Relaxed structures from a DFT study of randomly placed Nb atoms on Cu sites in Cu (Fm-3m); 5.8 per 100 lattice sites

They can include metastable forms, forms that only their symmetry keeps from distorting, and reference structures, such as a clean host or a free molecule. Many lattices were held, and may come from another functional. Learned potentials proposed many of the starting structures, and made any amorphous part.

A periodic cell (196 Cu and 12 Nb atoms), relaxed in PBEsol with the lattice free:
208
Lattice="3.6145 -9.018 9.0061 3.6469 -7.2045 -10.8102 12.6771 5.3969 -0.0244" pbc="T T T"
Cu 9.152 -3.671 -9.152
Cu 7.223 -5.439 -9.121
Cu 5.382 -7.211 -9.036
Cu 10.95 -5.432 -9.036
Cu 12.704 -3.655 -9.014
Cu 16.321 -3.612 -9.008
Cu 14.55 -1.842 -8.966
Cu 9.033 -8.957 -7.285
Cu 10.94 -7.24 -7.253
Cu 7.204 -7.125 -7.294
Cu 5.323 -5.458 -7.252
Cu 9.147 -5.384 -7.301
Cu 16.327 -5.409 -7.257
Cu 12.676 -1.832 -7.257
Cu 5.449 -8.987 -7.197
Cu 3.615 -7.249 -7.178
Cu 12.727 -5.472 -7.216
Nb 7.17 -3.672 -7.195
Cu 10.95 -3.663 -7.221
Cu 14.477 -3.656 -7.246
Cu 14.53 -0.007 -7.172
Cu 5.468 -10.868 -5.507
Cu 7.264 -9.048 -5.489
Cu 16.34 -7.183 -5.48
Cu 16.289 -3.648 -5.486
Cu 14.492 -1.844 -5.472
Cu 12.676 -0.003 -5.457
Cu 9.051 -10.811 -5.363
Cu 5.46 -7.187 -5.437
Cu 12.697 -7.237 -5.393
Nb 9.02 -7.142 -5.413
Cu 3.653 -5.402 -5.412
Cu 10.966 -5.403 -5.426
Cu 14.509 -5.435 -5.441
Cu 12.735 -3.628 -5.431
Cu 10.977 -1.852 -5.37
Cu 10.854 -8.949 -5.319
Cu 7.142 -5.412 -5.341
Cu 9.127 -3.721 -5.334
Cu 5.335 -3.578 -5.32
Cu 7.191 -1.753 -5.304
Cu 7.258 -10.894 -3.652
Cu 16.358 -8.959 -3.7
Cu 18.142 -7.195 -3.691
Cu 16.295 -5.467 -3.655
Cu 14.54 -3.619 -3.663
Cu 9.127 -1.823 -3.678
Cu 12.646 1.864 -3.663
Cu 9.034 -12.678 -3.613
Cu 14.559 -10.834 -3.648
Nb 5.477 -9.056 -3.624
Cu 8.999 -9.008 -3.567
Cu 12.689 -8.968 -3.567
Cu 3.633 -7.231 -3.629
Cu 14.503 -7.208 -3.622
Cu 10.892 -7.131 -3.587
Cu 5.396 -5.413 -3.578
Cu 12.726 -5.397 -3.624
Cu 10.909 -3.663 -3.582
Cu 7.228 -3.633 -3.638
Cu 12.692 -1.897 -3.595
Cu 5.378 -1.736 -3.608
Cu 10.93 -0.02 -3.647
Nb 14.466 0.018 -3.6
Cu 7.265 0.076 -3.625
Cu 10.822 -10.845 -3.54
Cu 7.231 -7.154 -3.515
Cu 9.054 -5.374 -3.509
Cu 3.631 -3.541 -3.55
Cu 10.842 -12.725 -1.871
Cu 14.541 -12.688 -1.862
Cu 8.951 -10.836 -1.868
Cu 12.749 -10.83 -1.896
Nb 16.396 -10.808 -1.853
Cu 14.518 -8.991 -1.878
Cu 10.846 -8.942 -1.887
Cu 16.384 -7.221 -1.872
Cu 14.533 -5.367 -1.864
Cu 8.993 -14.475 -1.834
Cu 7.23 -12.625 -1.842
Cu 5.478 -10.859 -1.76
Cu 7.273 -9.018 -1.754
Cu 18.189 -8.966 -1.85
Cu 5.427 -7.186 -1.756
Cu 9.058 -7.18 -1.798
Cu 12.688 -7.147 -1.831
Cu 3.681 -5.426 -1.787
Cu 10.897 -5.418 -1.778
Cu 7.221 -5.347 -1.763
Cu 5.405 -3.599 -1.777
Cu 9.107 -3.626 -1.775
Cu 12.693 -3.65 -1.805
Cu 16.313 -3.636 -1.797
Cu 1.777 -3.501 -1.781
Cu 14.504 -1.917 -1.811
Cu 3.618 -1.761 -1.797
Nb 7.277 -1.792 -1.805
Cu 10.865 -1.842 -1.827
Cu 5.402 0.043 -1.812
Cu 9.152 0.03 -1.834
Cu 12.595 -0.023 -1.809
Cu 10.92 1.811 -1.837
Cu 12.668 3.624 -1.838
Cu 8.933 -12.711 -0.084
Nb 10.793 -10.819 -0.086
Cu 14.493 -10.8 -0.071
Cu 12.685 -8.97 -0.086
Cu 7.183 -14.45 -0.003
Cu 7.287 -10.818 0.024
Cu 5.495 -9.01 -0.011
Cu 16.402 -9.016 0.032
Cu 9.007 -8.933 -0.005
Cu 3.66 -7.283 0.031
Cu 7.217 -7.171 -0.03
Cu 10.876 -7.23 -0.016
Nb 14.564 -7.176 -0.009
Cu 18.141 -7.215 0.016
Cu 5.401 -5.388 0.027
Cu 9.064 -5.426 0.002
Cu 12.656 -5.393 0.013
Cu 16.385 -5.361 -0.013
Cu 14.492 -3.66 0.013
Cu 10.864 -3.627 -0.013
Cu 3.617 -3.533 -0.004
Cu 12.643 -1.884 -0.002
Cu 1.771 -1.783 0.026
Cu 9.129 -1.795 0.033
Cu 5.406 -1.748 0.03
Cu 3.575 -0.03 -0.012
Cu 10.898 -0.012 -0.006
Nb 14.497 -0.037 -0.03
Cu 7.293 0.067 -0.009
Cu 5.435 1.715 -0.015
Cu 9.117 1.805 -0.036
Cu 12.661 1.814 0.008
Cu 10.911 3.548 -0.017
Cu 7.261 -3.632 0.069
Cu 5.384 -3.592 1.743
Cu 7.268 -1.736 1.705
Cu 7.266 -12.597 1.809
Cu 5.475 -10.768 1.79
Nb 12.703 -10.828 1.839
Cu 7.234 -8.957 1.8
Cu 14.546 -9.001 1.824
Cu 5.428 -7.221 1.791
Cu 9.038 -7.212 1.771
Cu 12.657 -7.247 1.818
Cu 16.39 -7.177 1.839
Cu 7.226 -5.473 1.771
Cu 3.654 -5.42 1.83
Cu 10.883 -5.441 1.771
Cu 14.503 -5.368 1.843
Cu 1.824 -3.56 1.838
Cu 9.121 -3.624 1.781
Cu 12.672 -3.636 1.797
Cu 16.324 -3.626 1.791
Cu 14.475 -1.892 1.803
Cu 3.578 -1.767 1.808
Cu 10.915 -1.821 1.797
Cu 5.428 0.022 1.795
Cu 9.116 0.015 1.76
Cu 12.645 -0.014 1.813
Cu 10.872 1.786 1.795
Cu 8.978 -10.739 1.874
Cu 10.806 -8.957 1.856
Cu 9.103 -5.518 3.545
Cu 9.138 -1.747 3.538
Cu 14.493 -0.039 3.512
Cu 5.484 -12.552 3.589
Cu 7.207 -10.764 3.609
Cu 5.439 -8.995 3.584
Cu 9.012 -8.948 3.637
Cu 3.598 -7.249 3.587
Cu 7.218 -7.196 3.608
Cu 10.873 -7.211 3.603
Cu 14.506 -7.193 3.559
Cu 5.399 -5.473 3.61
Cu 12.677 -5.436 3.587
Cu 16.32 -5.386 3.577
Cu 3.66 -3.619 3.573
Nb 7.229 -3.583 3.6
Cu 10.899 -3.637 3.553
Cu 14.469 -3.629 3.614
Cu 12.681 -1.823 3.591
Cu 10.884 0.002 3.59
Cu 12.707 -8.964 3.659
Cu 16.301 -3.628 5.338
Cu 14.491 -1.792 5.345
Cu 5.424 -10.793 5.395
Cu 7.208 -8.995 5.399
Cu 5.384 -7.26 5.399
Cu 9.035 -7.19 5.423
Cu 12.751 -7.229 5.388
Cu 10.931 -5.494 5.391
Cu 3.625 -5.433 5.354
Cu 14.479 -5.404 5.356
Nb 9.054 -3.661 5.402
Cu 12.655 -3.609 5.368
Cu 10.905 -1.749 5.385
Cu 7.17 -5.513 5.471
Cu 12.726 -5.462 7.14
Cu 14.526 -3.608 7.087
Cu 5.386 -9.034 7.202
Cu 7.182 -7.284 7.208
Cu 3.596 -7.22 7.166
Cu 10.9 -7.242 7.18
Cu 9.039 -5.515 7.266
Cu 16.225 -3.634 8.963

A periodic cell (196 Cu and 12 Nb atoms), relaxed in PBEsol with the lattice free:
208
Lattice="3.6028 -7.2389 -10.812 -10.8359 3.61 -7.2108 7.2205 10.8475 -3.5917" pbc="T T T"
Cu 0.026 7.211 -21.552
Cu -1.655 3.607 -19.815
Cu 0.056 5.404 -19.806
Cu -1.687 1.716 -18.051
Cu -1.713 5.517 -18.059
Cu 0.078 7.213 -18.098
Cu -3.528 0.015 -17.977
Nb -3.566 3.607 -18.041
Cu 0.078 3.61 -18.047
Cu 1.847 5.424 -18.027
Cu -5.352 -1.82 -17.924
Cu 3.519 1.818 -16.253
Cu 5.331 3.655 -16.254
Cu -5.358 -3.627 -16.218
Cu -7.212 -1.804 -16.218
Cu -3.534 -1.775 -16.209
Cu -5.39 -0.035 -16.182
Cu -1.762 0.018 -16.193
Cu 0.085 1.746 -16.208
Nb -1.748 3.631 -16.187
Cu 1.774 3.63 -16.212
Cu 3.59 5.399 -16.218
Cu -3.662 5.492 -16.161
Cu 0.09 5.525 -16.206
Cu -1.831 7.159 -16.208
Cu 1.921 7.208 -16.204
Nb 0.026 8.964 -16.238
Cu -3.589 1.728 -16.12
Cu -5.324 -1.826 -14.467
Nb -0.063 -3.654 -14.43
Cu -3.557 -3.629 -14.442
Cu -1.839 -1.765 -14.396
Cu 1.728 -1.779 -14.44
Cu -7.215 -0.017 -14.44
Cu -3.594 0.001 -14.369
Cu -0.013 -0.02 -14.403
Cu 3.482 -0.041 -14.393
Cu -5.411 1.791 -14.387
Cu 1.791 1.795 -14.396
Nb 5.357 1.791 -14.371
Cu -3.623 3.615 -14.359
Cu 3.505 3.665 -14.394
Cu 5.353 5.376 -14.385
Cu -5.414 5.451 -14.396
Cu 1.799 5.456 -14.374
Cu -3.596 7.244 -14.399
Cu 3.603 7.189 -14.353
Cu -1.834 9.024 -14.39
Cu 1.87 9.007 -14.367
Cu -1.751 1.749 -14.343
Cu 0.074 3.633 -14.344
Cu 7.233 3.681 -14.342
Cu -1.785 5.48 -14.335
Cu 0.013 7.209 -14.332
Cu -0.03 -5.507 -12.586
Cu -1.861 -3.663 -12.557
Cu 3.443 -1.856 -12.612
Cu -3.585 -1.829 -12.592
Cu 5.367 -0.166 -12.622
Cu -5.348 -0.014 -12.627
Cu -1.806 -0.014 -12.559
Cu 1.699 -0.009 -12.588
Cu -7.185 1.733 -12.622
Cu -3.572 1.822 -12.626
Cu -0.003 1.807 -12.577
Cu 3.49 1.847 -12.567
Cu 7.29 1.883 -12.623
Cu -5.436 3.609 -12.631
Cu -1.783 3.613 -12.621
Cu 9.058 3.66 -12.607
Cu -3.604 5.41 -12.625
Cu 0.011 5.415 -12.56
Cu 3.577 5.42 -12.552
Cu 7.156 5.419 -12.56
Cu -5.362 7.224 -12.633
Cu -1.798 7.246 -12.579
Cu 1.801 7.231 -12.565
Cu 5.39 7.186 -12.573
Cu -3.609 9.006 -12.612
Cu 0.005 9.042 -12.613
Cu 3.638 8.984 -12.582
Cu -1.829 10.802 -12.607
Cu 1.709 -3.585 -12.537
Cu -0.063 -1.786 -12.549
Cu 1.781 3.64 -12.547
Cu 5.369 3.686 -12.543
Cu -5.345 1.794 -10.871
Cu -7.172 3.632 -10.853
Cu -0.082 -3.666 -10.786
Cu -1.832 -1.84 -10.773
Cu -7.199 -0.041 -10.827
Cu -3.604 -0.02 -10.82
Cu -0.032 0.011 -10.751
Nb 3.584 -0.017 -10.762
Cu -9.051 1.752 -10.817
Cu -1.83 1.806 -10.81
Cu 1.724 1.837 -10.753
Cu 5.398 1.877 -10.842
Cu -3.605 3.618 -10.842
Cu -0.05 3.618 -10.789
Cu 3.573 3.613 -10.768
Cu 7.219 3.612 -10.801
Cu -5.392 5.407 -10.846
Cu -1.824 5.418 -10.843
Cu 1.776 5.437 -10.785
Cu 8.996 5.405 -10.838
Cu -3.594 7.203 -10.829
Cu -0.018 7.235 -10.809
Cu 3.592 7.214 -10.771
Cu 7.169 7.195 -10.789
Cu -5.314 9.014 -10.791
Cu -1.815 9.027 -10.817
Cu 1.803 9.011 -10.795
Cu -3.555 10.848 -10.828
Cu 0.013 10.779 -10.788
Cu -1.816 12.664 -10.786
Cu 1.741 -5.394 -10.732
Cu 3.53 -3.536 -10.653
Cu 5.416 -1.854 -10.661
Cu 1.69 -1.834 -10.723
Cu 5.386 5.419 -10.746
Cu -7.083 8.977 -9.064
Cu 0.001 12.633 -9.052
Cu 1.729 -3.653 -8.97
Cu -0.069 -1.837 -8.983
Cu -5.353 -0.071 -9.011
Cu -1.861 -0.017 -9.031
Nb -7.166 1.796 -9.004
Cu -3.636 1.794 -9.024
Cu -0.066 1.814 -8.995
Cu 3.597 1.85 -8.962
Cu -9.006 3.648 -9.044
Cu -1.842 3.606 -9.027
Cu 1.761 3.63 -9.032
Cu 5.41 3.638 -8.993
Cu -5.348 3.655 -9.025
Cu -7.202 5.386 -9.017
Cu -3.581 5.429 -9.044
Cu -0.053 5.414 -9.044
Cu 3.57 5.395 -9.008
Cu 7.258 5.401 -9.021
Cu -5.382 7.168 -9.038
Cu -1.812 7.218 -9.042
Cu 1.764 7.231 -9.015
Cu 5.396 7.193 -9
Cu -3.55 9.014 -9.036
Cu -0.034 9.017 -9.026
Cu 3.591 9.041 -9.003
Cu -1.786 10.849 -9.042
Cu 1.789 10.819 -9.022
Cu 3.589 -1.813 -8.892
Cu 1.726 0.009 -8.91
Cu 5.464 0.023 -8.93
Cu -1.824 5.411 -7.254
Cu 1.722 5.395 -7.266
Cu -0.072 7.222 -7.271
Cu 3.586 7.216 -7.319
Cu 3.582 10.877 -7.256
Cu 1.766 -1.878 -7.243
Cu -1.844 -1.846 -7.199
Cu -3.612 -0.044 -7.232
Cu -0.117 -0.014 -7.24
Cu 3.638 0.016 -7.231
Cu -5.368 1.79 -7.183
Cu -1.849 1.801 -7.249
Cu 1.758 1.869 -7.241
Cu -3.624 3.627 -7.233
Cu -0.036 3.616 -7.248
Cu 3.594 3.631 -7.228
Cu -7.211 3.655 -7.199
Cu -5.394 5.439 -7.235
Cu 5.457 5.424 -7.248
Cu -3.578 7.203 -7.249
Cu 7.23 7.216 -7.216
Cu -1.82 9.025 -7.242
Cu 5.45 9.03 -7.24
Cu 1.724 9.064 -7.247
Cu -0.065 10.83 -7.239
Cu 1.733 12.6 -7.246
Cu -0.062 -1.873 -5.453
Nb 1.771 -0.029 -5.453
Cu -3.61 1.767 -5.483
Cu 3.635 1.86 -5.46
Cu -5.449 3.612 -5.475
Cu -1.847 3.628 -5.502
Cu -0.06 5.41 -5.467
Cu -3.635 5.464 -5.457
Cu 1.634 7.221 -5.512
Cu 1.781 -3.603 -5.427
Cu -1.832 -0.027 -5.436
Cu -0.085 1.826 -5.432
Cu 1.746 3.594 -5.406
Nb 3.596 5.491 -5.399
Cu -1.8 7.207 -5.442
Cu 5.547 7.232 -5.394
Nb 3.613 8.997 -5.399
Cu 7.258 9.078 -5.388
Cu 5.432 10.845 -5.358
Cu -1.843 1.756 -3.664
Cu 1.825 1.821 -3.671
Cu -0.134 3.676 -3.699
Cu 1.709 5.491 -3.668
Cu -0.044 -0.047 -3.62
Cu 3.675 3.57 -3.641
Cu 5.5 9.064 -3.541
Cu 3.723 7.207 -3.45
Nb -0.013 1.887 -1.77
Nb 1.799 3.688 -1.785

A periodic cell (196 Cu and 12 Nb atoms), relaxed in PBEsol with the lattice free:
208
Lattice="-0.0183 7.2189 10.8177 -0.0089 -10.8238 7.2087 14.4757 -0.003 -0.0224" pbc="T T T"
Cu 12.702 0.003 1.748
Cu 0.002 -1.793 1.8
Cu 3.658 -1.783 1.783
Cu 7.25 -1.771 1.773
Nb 10.774 -1.796 1.77
Cu 1.812 0.03 1.766
Cu 5.43 -0.041 1.797
Cu 8.975 0.058 1.779
Cu 14.469 -3.632 3.519
Cu 1.846 -1.744 3.525
Cu 0.007 0.079 3.531
Cu 5.434 -5.381 3.575
Cu 12.665 -5.406 3.582
Cu 3.628 -3.566 3.57
Cu 7.233 -3.569 3.565
Cu 10.844 -3.606 3.643
Cu 5.454 -1.797 3.587
Cu 8.982 -1.789 3.648
Cu 12.652 -1.777 3.562
Cu 3.65 -0.016 3.574
Cu 7.229 -0.025 3.634
Cu 1.871 1.745 3.62
Cu 12.577 1.721 3.593
Cu 5.417 1.777 3.621
Cu 10.785 0.004 3.654
Cu 9.034 1.743 3.678
Cu 1.771 -7.241 5.326
Cu 5.439 -7.226 5.277
Cu 9.076 -7.214 5.315
Cu 12.661 -7.224 5.336
Cu 3.623 -5.394 5.286
Cu 7.244 -5.353 5.33
Cu 10.83 -5.436 5.34
Cu 1.801 -3.628 5.311
Cu 5.442 -3.573 5.346
Cu 9.039 -3.608 5.347
Cu 3.607 -1.776 5.344
Cu 14.453 -5.409 5.363
Cu 12.65 -3.635 5.369
Nb 0.019 -1.752 5.388
Cu 7.216 -1.818 5.42
Cu 10.865 -1.801 5.389
Cu 5.421 -0.017 5.366
Cu 12.61 0.036 5.391
Cu 1.893 0.053 5.423
Cu 0.003 1.692 5.449
Cu 3.674 1.796 5.413
Cu 7.203 1.803 5.391
Cu 10.809 1.817 5.449
Cu 1.893 3.586 5.438
Cu 5.411 3.61 5.405
Cu 9.027 -0.027 5.476
Cu 12.583 3.591 5.496
Cu 9.087 -9.132 7.1
Cu 12.635 -9.037 7.129
Cu 14.459 -7.271 7.109
Cu 10.833 -7.242 7.1
Cu 1.764 -5.438 7.137
Cu 12.612 -5.436 7.126
Cu 9.087 -5.326 7.141
Cu 10.871 -3.613 7.146
Cu 7.164 0.019 7.146
Cu 8.993 1.872 7.142
Cu 0.02 3.549 7.125
Cu -0.009 -10.816 7.208
Cu 1.8 -9.059 7.155
Cu 5.418 -9.141 7.163
Nb 7.26 -7.271 7.174
Nb 3.668 -7.204 7.16
Cu 5.456 -5.353 7.2
Cu 0.005 -3.617 7.207
Nb 3.587 -3.591 7.228
Cu 7.221 -3.622 7.188
Cu 9.027 -1.891 7.155
Cu 1.805 -1.77 7.23
Cu 5.461 -1.795 7.209
Cu 12.636 -1.811 7.203
Cu 3.701 -0.022 7.203
Cu 10.872 -0.016 7.193
Cu 14.446 0.035 7.235
Cu 1.858 1.828 7.194
Cu 5.423 1.811 7.201
Cu 12.645 1.809 7.198
Cu 3.665 3.597 7.228
Cu 7.194 3.616 7.183
Cu 10.787 3.638 7.206
Cu 14.449 -8.981 8.916
Cu 12.516 -7.28 8.935
Cu 10.855 1.857 8.916
Cu 3.651 -9.078 9.017
Cu 10.858 -9.145 8.972
Cu 1.857 -7.32 9.015
Nb 9.051 -7.23 9.014
Cu 10.902 -5.336 8.999
Cu 9.036 -3.614 9.008
Cu 12.639 -3.585 9.007
Cu 7.172 -1.89 9.018
Cu 10.848 -1.884 8.963
Cu 14.424 -1.848 9.018
Cu 5.475 -0.004 9.046
Nb 8.97 -0.009 8.992
Cu 12.693 0.003 8.969
Cu 3.714 1.812 9.038
Cu 7.139 1.88 9.012
Cu 14.445 1.889 9.003
Cu 1.877 3.537 9.017
Cu 8.983 3.588 8.991
Cu 12.623 3.613 8.963
Cu 5.408 3.67 9.026
Nb 0.053 5.397 8.954
Cu 3.578 5.419 9.005
Cu 7.198 5.413 8.969
Cu 10.834 5.381 9.007
Cu 7.149 -9.1 9.068
Cu 5.427 -7.218 9.077
Nb -0.004 -5.473 9.059
Cu 3.553 -5.41 9.1
Cu 7.208 -5.331 9.057
Cu 5.418 -3.613 9.083
Cu 1.793 -3.517 9.12
Cu 3.688 -1.767 9.102
Nb 1.821 0.035 9.067
Cu 8.97 5.403 10.723
Cu 3.606 -7.256 10.829
Cu 7.188 -7.22 10.846
Cu 5.403 -5.414 10.83
Cu 9.048 -5.338 10.847
Cu 10.817 -3.551 10.838
Cu 12.685 -1.854 10.825
Nb 10.834 0.019 10.789
Cu 14.394 0.019 10.82
Cu 12.694 1.878 10.796
Cu 3.627 3.624 10.837
Cu 10.813 3.552 10.757
Cu 7.171 3.655 10.815
Cu 5.407 5.445 10.792
Cu 12.664 5.389 10.783
Cu 10.904 -7.235 10.87
Nb 14.404 -7.244 10.866
Cu 1.868 -5.375 10.928
Cu 12.547 -5.349 10.89
Cu -0.012 -3.615 10.925
Cu 3.63 -3.576 10.86
Cu 7.21 -3.625 10.873
Cu 8.951 -1.882 10.877
Cu 1.784 -1.809 10.913
Cu 5.448 -1.795 10.873
Cu 3.682 0.028 10.903
Cu 7.18 0.011 10.894
Cu 5.422 1.829 10.853
Cu 1.815 1.861 10.892
Cu 8.939 1.89 10.855
Cu 0.029 3.615 10.871
Cu 1.839 5.418 10.859
Cu 9.014 -7.19 12.559
Cu 3.667 -5.422 12.607
Cu 7.211 -5.423 12.599
Cu 10.781 -5.394 12.627
Cu 5.414 -3.617 12.622
Cu 12.62 -3.588 12.648
Cu 3.615 -1.801 12.632
Cu 14.45 -1.765 12.613
Cu 1.791 0.013 12.598
Cu 8.982 0.012 12.636
Cu -0.007 1.785 12.624
Cu 3.617 1.829 12.647
Cu 7.17 1.82 12.638
Cu 1.811 3.639 12.649
Cu 5.41 3.645 12.614
Cu 8.949 3.598 12.62
Cu 12.666 3.597 12.599
Cu 14.449 -5.369 12.673
Cu 1.816 -3.602 12.663
Cu 9.023 -3.615 12.672
Cu 7.207 -1.817 12.662
Cu 10.828 -1.844 12.668
Cu 5.418 0.003 12.689
Cu 12.667 0.02 12.651
Cu 10.823 1.891 12.651
Cu 1.879 -5.442 14.356
Cu 5.399 -5.422 14.405
Cu 8.998 -5.447 14.409
Cu 12.595 -5.411 14.371
Cu 7.207 -3.663 14.379
Cu 3.615 -3.625 14.379
Cu 10.823 -3.645 14.436
Cu -0.007 -3.541 14.376
Cu 1.79 -1.79 14.378
Cu 5.409 -1.834 14.389
Cu 9.023 -1.81 14.403
Cu 12.64 -1.798 14.399
Cu 3.575 -0.005 14.388
Cu 7.234 0.008 14.421
Cu 10.839 0.021 14.351
Cu 14.45 0 14.396
Cu 1.775 1.799 14.377
Cu 9.01 1.815 14.383
Cu 7.22 -1.886 16.115
Cu 3.615 -1.829 16.131
Cu 10.827 -1.791 16.129
Cu 1.834 -3.561 16.18
Cu 5.394 -3.638 16.18
Cu 9.019 -3.648 16.153
Cu 12.624 -3.596 16.164
Cu 14.443 -1.841 16.172
Cu 10.844 -3.607 17.914
Cu 3.578 -3.607 18
Cu 7.215 -3.61 17.98
